Calculated properties

Task: estimate the r2SCAN+rVV10 result for ZrO2:(Si,Ce) in the polar Pca2₁ phase, on 6.25% and 6.25% of cation sites respectively (zero stress, single Zr28Si2Ce2O64 SQS, single domain, axis 1 ∥ long axis, axis 3 ∥ P (fluorite reference)) (remark: not checked against measurements).
Answer: elastic constant C44 73 GPa, elastic constant C55 64 GPa and elastic constant C66 96 GPa

Q: What does rev-vdW-DF2//r2SCAN+rVV10 give for the reaction Ru(tmm)(CO)3 → Ru(tmm)(CO)2* + CO* (Ru(tmm)(CO)3 = tricarbonyl(trimethylenemethane)ruthenium) at a full inhibitor layer of 3-hexyne (bound by hexyne → C6H9* + ½ H2; 3.2 per nm²), less one molecule per cell, on pristine Ru(0001) (surface cell area 1.57 nm²) (remark: not checked against measurements; the inhibitors move aside, over an unknown barrier; the top may be a constrained point on the way into the layer)?
A: The transition-state energy (relative to the separated reactants) is 1.13 eV and the shift of the transition-state energy by the inhibitor (inhibited less uninhibited surface, each at its best site) is 4.46 eV.